ruthenium monosilicide (P2_1/c, No. 14) was studied in PBEsol, where its electronic density of states near the Fermi level (within about 0.2 eV) equals 0.537 states/eV per atom.
Within r2SCAN, FeWS2Se2 (C2/m, No. 12) is found to have an electronic density of states near the Fermi level (within about 0.2 eV) of 0.499 states/eV per atom, a spin polarisation in the vicinity of the Fermi level of -0.37 % and a maximum site-projected spin moment of 3.064 Bohr magnetons.
Within r2SCAN, Pt4SiGe3 (Pmm2) (on the lattice of Sn4SiGe3) is found to have an electronic density of states near the Fermi level (within about 0.2 eV) of 1.024 states/eV per atom.
Within PBEsol, A15 Nb3Au ((001) plane strained biaxially by -3.6%) is found to have an electronic density of states near the Fermi level (within about 0.2 eV) of 1.321 states/eV per atom, a strain energy Es of 63.46 meV/atom and a ⟨σ∥⟩ (tension positive) of -17.43 GPa.
copper(II) sulphide (F-43m, No. 216) was studied in rSCAN, where its electronic density of states near the Fermi level (within about 0.2 eV) equals 0.808 states/eV per atom and its average vF equals 5.005 10⁵ m/s.
Within PBEsol, FeZn2Al6 (P-62m) (-1% biaxial strain in the (0001) plane) is found to have an electronic density of states near the Fermi level (within about 0.2 eV) of 0.429 states/eV per atom, a strain energy Es of 1.929 meV/atom and a ⟨σ∥⟩ (tension positive) of -2.048 GPa.
Within r2SCAN, Y3Co2Sn3 (C2/m) (-2.25% biaxial strain in the (001) plane) is found to have an electronic density of states near the Fermi level (within about 0.2 eV) of 0.614 states/eV per atom, a strain energy Es of 13.07 meV/atom and a ⟨σ∥⟩ (tension positive) of -4.214 GPa.
Within optB88-vdW, CrFeH (Pmma, No. 51) ((100) plane strained biaxially by +0.75%) is found to have an electronic density of states near the Fermi level (within about 0.2 eV) of 0.823 states/eV per atom, a strain energy Es of 1.573 meV/atom and a ⟨σ∥⟩ (tension positive) of 4.016 GPa.
RuNi2Pt2Pd (P4/mmm, No. 123) ((001) plane strained biaxially by -2%) was studied in PBEsol, where its electronic density of states near the Fermi level (within about 0.2 eV) equals 1.496 states/eV per atom, its spin polarisation in the vicinity of the Fermi level equals -34.44 %, its maximum site-projected spin moment equals 0.543 Bohr magnetons, its strain energy Es equals 12.06 meV/atom and its ⟨σ∥⟩ (tension positive) equals -7.707 GPa.
Within r2SCAN, Mo3As (Pm-3n, No. 223) (at the lattice parameters of Cr3As) is found to have an electronic density of states near the Fermi level (within about 0.2 eV) of 0.426 states/eV per atom.
Within r2SCAN, CrAu8 (I4/mmm, No. 139) is found to have an electronic density of states near the Fermi level (within about 0.2 eV) of 0.297 states/eV per atom, a spin polarisation in the vicinity of the Fermi level of -9.04 % and a maximum site-projected spin moment of 3.909 Bohr magnetons.
Y4As3 (R-3m, No. 166) (4 GPa) was studied in r2SCAN, where its electronic density of states near the Fermi level (within about 0.2 eV) equals 0.395 states/eV per atom.
Within r2SCAN, PdPtMnTe6 (P312, No. 149) is found to have an electronic density of states near the Fermi level (within about 0.2 eV) of 0.347 states/eV per atom, a spin polarisation in the vicinity of the Fermi level of 25.14 % and a maximum site-projected spin moment of 3.279 Bohr magnetons.
IrSnTe4 (P2/m, No. 10) was studied in r2SCAN+rVV10, where its electronic density of states near the Fermi level (within about 0.2 eV) equals 0.345 states/eV per atom, its VRH shear modulus G equals 27.73 GPa, its polycrystalline Young's modulus (Hill) equals 70.69 GPa, its νH equals 0.275, its aggregate compressional wave velocity VP equals 3.273 km s⁻¹ and its vt (polycrystal) equals 1.824 km s⁻¹.
Within vdW-DF2, CrB-type manganese monoboride is found to have an electronic density of states near the Fermi level (within about 0.2 eV) of 0.756 states/eV per atom, an average vF of 2.360 10⁵ m/s, a spin polarisation in the vicinity of the Fermi level of 28.81 % and a maximum site-projected spin moment of 1.551 Bohr magnetons.
Ti2PdNiSi4 (Pm) (-2.4% uniaxial strain along [010]) was studied in rev-vdW-DF2, where its electronic density of states near the Fermi level (within about 0.2 eV) equals 0.410 states/eV per atom.
Within LDA (VWN), NaCl-type gallium monoarsenide (at the lattice parameters of GaP) is found to have an electronic density of states near the Fermi level (within about 0.2 eV) of 0.486 states/eV per atom and an average vF of 10.09 10⁵ m/s.
Within r2SCAN, Zr2CuAsP (P3m1, No. 156) (7.5 GPa) (remark: doubtful: the cell may not be fully relaxed) is found to have an electronic density of states near the Fermi level (within about 0.2 eV) of 0.498 states/eV per atom.
Bi2MnAlO6 (P4/mmm, No. 123) was studied in PBEsol, where its electronic density of states near the Fermi level (within about 0.2 eV) equals 0.373 states/eV per atom, its spin polarisation in the vicinity of the Fermi level equals -62.46 % and its maximum site-projected spin moment equals 2.774 Bohr magnetons.
Within PBEsol, VNi2Zn3 (P4/mmm) is found to have an electronic density of states near the Fermi level (within about 0.2 eV) of 0.606 states/eV per atom, a VRH shear modulus G of 61.40 GPa, a polycrystalline Young's modulus (Hill) of 164.2 GPa, a C11 of 250.7 GPa, a C12 of 94.85 GPa and a C13 of 158.3 GPa.
Nb5C4N (R-3m) was studied in r2SCAN, where its electronic density of states near the Fermi level (within about 0.2 eV) equals 0.372 states/eV per atom.
Within PBEsol, CrTi2HfN4 (Cmmm) (+0.5% uniaxial strain along [010]) is found to have an electronic density of states near the Fermi level (within about 0.2 eV) of 0.403 states/eV per atom, a spin polarisation in the vicinity of the Fermi level of -15.94 %, a maximum site-projected spin moment of 1.469 Bohr magnetons, a strain energy Es of 0.401 meV/atom and an applied uniaxial stress (σ > 0 for tension) of 2.761 GPa.
Within r2SCAN, Ba4RhP (C2/m, No. 12) ((001) plane strained biaxially by -0.8%) is found to have an electronic density of states near the Fermi level (within about 0.2 eV) of 0.626 states/eV per atom, a strain energy Es of 0.648 meV/atom and a ⟨σ∥⟩ (tension positive) of -0.176 GPa.
Sc5PdGe4 (P4/mmm, No. 123) was studied in r2SCAN, where its electronic density of states near the Fermi level (within about 0.2 eV) equals 0.720 states/eV per atom.
Ba2Mg4InSn3 (P-4m2) was studied in r2SCAN, where its electronic density of states near the Fermi level (within about 0.2 eV) equals 0.314 states/eV per atom.
Within r2SCAN, Pd5Cd (C2/m) is found to have an electronic density of states near the Fermi level (within about 0.2 eV) of 1.294 states/eV per atom.
Cd3SeTe2 (P-3m1, No. 164) was studied in r2SCAN, where its electronic density of states near the Fermi level (within about 0.2 eV) equals 0.298 states/eV per atom.
Fe6GaGe2 (P-62m, No. 189) was studied in rMGGAC, where its electronic density of states near the Fermi level (within about 0.2 eV) equals 0.657 states/eV per atom, its spin polarisation in the vicinity of the Fermi level equals -68.58 % and its maximum site-projected spin moment equals 2.647 Bohr magnetons.
La4SbP2Te (P2/m, No. 10) (at the lattice parameters of La4SbP2Se) was studied in LDA, where its electronic density of states near the Fermi level (within about 0.2 eV) equals 0.295 states/eV per atom.
Hg2Mn2STe3 (Pmmm, No. 47) was studied in LDA, where its electronic density of states near the Fermi level (within about 0.2 eV) equals 0.399 states/eV per atom, its spin polarisation in the vicinity of the Fermi level equals 23.76 % and its maximum site-projected spin moment equals 4.455 Bohr magnetons.
V2CrMn3 (R-3m, No. 166) (at the lattice parameters of Mo2CrMn3) was studied in HSE12s, where its electronic density of states near the Fermi level (within about 0.2 eV) equals 0.568 states/eV per atom.
NiAuPd3Al (P-6m2, No. 187) was studied in LAK, where its electronic density of states near the Fermi level (within about 0.2 eV) equals 0.394 states/eV per atom.